DFT results

crystal & symmetry & method & remark & average electron effective mass [m_e] \\
\hline
YTeF & P63mc & DFT (PBEsol) & - & 1.02 \\
Cd2MgZn3S2Se4 & P1, no. 1 & DFT (r2SCAN) & - & 0.15 \\
KGaO2 (potassium metagallate) & P6_3/mmc, no. 194 & DFT (r2SCAN) & - & 0.34 \\
Rb2PbCd2Te4 & C2/m & r²SCAN+rVV10 & doubtful & 0.31 \\
BeMgSnSiP4 & I-4, no. 82 & DFT (r2SCAN) & - & 0.31 \\
Ca3Al2Te6 & R3, no. 146 & DFT (PBEsol) & - & 1.13 \\
CsKLi2Sn2S4 & Cm, no. 8 & DFT (r2SCAN) & - & 0.37 \\
GaAlTeS & P3m1 & GAM & - & 0.25 \\
ordered Mg0.25Zn0.75Se & Pm, no. 6 & r²SCAN+D3(BJ)-ATM & - & 0.15 \\
Cd2Zn3S2Te3 & R3m, no. 160 & N12 & doubtful: the gap is so narrow that the bands may be inverted & 0.09 \\
CsLiCdO2 & C2/m, no. 12 & DFT (PBEsol) & - & 0.33 \\
In2GaAl2N5 & R3m, no. 160 & HISS & - & 0.24 \\